Calculated properties

KIrS2 (R3m), (11-20) surface, 12.9 Å film
functional: SevenNet-l3i5 (machine-learned potential)
surface energy: 0.57 J/m2

In<sub>2</sub>AlN<sub>2</sub>As (Imm2, No. 44)
functional: PBEsol
bulk modulus: 109 GPa

intermetallic Mg<sub>2</sub>LaZn<sub>4</sub> (I4/mmm, No. 139), neutral Va<sub>La</sub>, 28-atom simulation cell
functional: r2SCAN
largest shift of a host atom: 0.338 Å

Ti2Co, (001) film, about 10 Å thick ({100} on the underlying cubic axes)
functional: HSE12s
net magnetic moment: 0.55 μB/atom

indium gallium aluminum phosphide (In<sub>2</sub>Ga<sub>2</sub>Al<sub>3</sub>P<sub>7</sub>) (R3m, No. 160), neutral Va<sub>Ga</sub> (site 2 of 2), 42-atom simulation cell
functional: PBEsol
remark: doubtful: the moment doesn't fit the electron count, so bands are partly filled on this k-mesh
net spin moment of the cell: 1.455 μB
largest spin moment on one atom: 0.222 μB

intermetallic Cu<sub>4</sub>InSn<sub>2</sub>Bi (Pmm2, No. 25)
functional: vdW-DF-cx
volume: 19.4 Å³/atom

calcium palladium oxide (CaPdO<sub>3</sub>) (P6<sub>3</sub>22, No. 182)
functional: optB88-vdW
remark: doubtful
mean electron effective mass: 2.05 m_e

Cu<sub>2</sub>HgSiS<sub>4</sub> (Pmn2<sub>1</sub>, No. 31), Tl<sub>Hg</sub>, substituted fraction x = 1/4
functional: r2SCAN
net spin moment of the cell: 0.946 μB
largest spin moment on one atom: 0.150 μB